DFT results

compound & space group & system & method & result \\
\hline
CoCu3 & Cmmm & +1% uniaxial strain along [100] & MEAM (force field) & strain energy per atom 0.561 meV atom⁻¹; uniaxial normal stress (compression negative) 1.498 GPa \\
SnSi$_7$C$_8$ & P3m1 & -1.6% biaxial strain in the (0001) plane & GFN1-xTB (tight binding) & strain energy per atom 9.373 meV atom⁻¹; half-trace of the in-plane stress tensor (compression negative) -8.349 GPa \\
quartz (silicon(IV) oxide) & P3$_2$21 & +1% biaxial strain in the (0001) plane, other dimensions held & LDA & strain energy per atom 0.269 meV atom⁻¹; half-trace of the in-plane stress tensor (compression negative) 0.798 GPa \\
NbTaAs$_2$ & Imm2 & +1% biaxial strain in the (001) plane & rSCAN & strain energy per atom 3.593 meV atom⁻¹; half-trace of the in-plane stress tensor (compression negative) 3.334 GPa \\
lithium indate (LiInO$_2$) & P4/nmm & +0.75% biaxial strain in the (001) plane & LDA & strain energy per atom 0.678 meV atom⁻¹; half-trace of the in-plane stress tensor (compression negative) 1.288 GPa \\
Ni$_5$Pt$_4$Fe$_2$Mn & Pmm2 & +1.5% uniaxial strain along [100] & PET-OMat-S (machine-learned potential) & strain energy per atom 1.523 meV atom⁻¹; uniaxial normal stress (compression negative) 2.128 GPa \\
Ge$_3$Si$_5$ & Amm2 & +2% biaxial strain in the (100) plane & Tersoff (force field) & strain energy per atom 9.695 meV atom⁻¹; half-trace of the in-plane stress tensor (compression negative) 3.594 GPa \\
Zr$_2$HfSr$_3$O$_9$ & P4/mmm & +1% uniaxial strain along [001] & r²SCAN & strain energy per atom 1.297 meV atom⁻¹; uniaxial normal stress (compression negative) 3.083 GPa \\